Computed values

Compound  Space group  System  Theory  Remark  Result  experimental value
half-Heusler YPtSb  -  -  r2SCAN  -  relative energy of the ZrBeSi-type form 166 meV per atom  -
La3 O6 Y1  R-3  (0001) face  r2SCAN  -  surface energy 1.04 J/m²  -
As2 Ni2 O8 Sr1  R-3  -  the RPA on the spins' coupling (on r2SCAN+U's orbitals)  too small to rank the orders  lead of parallel spins by the RPA -3 meV per magnetic atom  -
O3 Pt1 Sr2  Immm  -  r2SCAN  -  magnetic moment 0.00 μB per atom  -
B2 Fe1 Rh5 Sc2  P4/mbm  (110) face  r2SCAN  -  work function 4.05 eV  -
SrV2O5  Pmmn  (101) surface  r2SCAN  -  surface energy 0.83 J/m²  -
Al1 Co2 Cr1  Fm-3m  -  r2SCAN  -  density 7.19 g/cm³; energy above competing phases 74 meV/atom; cohesive energy 4.33 eV/atom; states at Fermi level 0.53 per eV per atom  -
CeNiBC  P4/nmm  -  r2SCAN+DMFT at 600 K with a fixed double counting and no 4f levels on trivalent Ce  -  magnetic ions' share of the states at the poorer edge of the gap by DMFT, taken as 0 if there is no gap or a wide band sets it 0.00 %  -
Ag3 La1 Ni4 O12  Im-3  (310) face  r2SCAN  -  surface energy 1.50 J/m²  -
Mn3 N1  P6_322  (20-21) face  r2SCAN+rVV10  -  surface energy 1.93 J/m²  -
α-GaGeTe  -  -  HSE06  -  theoretical band gap 0.89 eV  -
Ca1 O6 Sr5  C2/m  -  HSE06  -  theoretical band gap 4.84 eV  -
A-La2O3  -  -  r2SCAN+U  -  formation energy -3.77 eV per atom  formation enthalpy -428.7 kcal/mol (hexagonal, 298.15 K)
Li1 Nb2 O5  Cmcm  -  r2SCAN  -  bulk modulus 133 GPa  -
LiH2AsO4  Pna21  -  r2SCAN  -  theoretical band gap 5.02 eV  -
Cu4 Ge4 Sr3  Immm  -  r2SCAN  -  volume 20.9 Å³ per atom  -
Ba3MgO4  Amm2  -  the RPA on formation and cohesion (on r2SCAN's orbitals)  -  cohesive energy by the RPA 4.72 eV per atom; formation energy by the RPA -2.65 eV per atom  -
B4 Ga8 O18  Cm  -  r2SCAN  -  electronic permittivity by r2SCAN 3.00  -
Zr2Si  I4/mcm  -  the RPA on formation and cohesion (on r2SCAN's orbitals)  from hcp Zr  formation energy by the RPA -0.80 eV per atom  formation enthalpy -50 kcal/mol (CuAl2 type, 298 K)
Ru3Al2Si  Cmmm  (110) surface  r2SCAN  -  surface energy 2.59 J/m²  -
K2 S1  Fm-3m  -  HSE06  -  theoretical least direct gap 3.57 eV  -
Ca1 F4 Zn1  Cmc2_1  -  r2SCAN  -  density 3.92 g/cm³; energy above competing phases 64 meV/atom; cohesive energy 4.53 eV/atom  -
Cu1 O12 V5  C2  -  HSE06  -  theoretical band gap 1.72 eV  -
Er1 In1 O3  P6_3cm  -  HSE06  4f levels left out  theoretical band gap 3.51 eV  -
Al3 In1 N4  Cm  (10-1) face  r2SCAN  -  surface energy 1.94 J/m²  -
Ag3 F6 Ni1  P2_1/c  -  r2SCANh  -  theoretical least direct gap 1.34 eV; density 6.19 g/cm³; energy above competing phases 3 meV/atom  -
ferropseudobrookite (FeTi2O5)  -  -  r2SCAN+U  -  theoretical band gap 1.46 eV  -
Ga3 Hf1 Zn3  P4/mmm  (114) face  r2SCAN  -  surface energy 0.84 J/m²  -
Ca2 P6 Rh6 Sr1  Immm  -  r2SCAN  -  magnetic moment 0.00 μB per atom  -
Ga1 Mn2 Zn1  I4/mmm  -  r2SCAN  -  formation energy -0.17 eV per atom  -
In2 P4 Sn1 Zn1  I-4  -  r2SCAN+rVV10  -  density 4.67 g/cm³; energy above competing phases 3 meV/atom; cohesive energy 3.38 eV/atom  -
Co1 In1 Sc2  P4/mmm  -  r2SCAN  the magnetic order is undecided  largest atomic moment 1.58 μB; magnetisation 0.15 T; size of the spin polarisation at Fermi level 9 %; lead of parallel spins over the best other order 3 meV per magnetic atom  -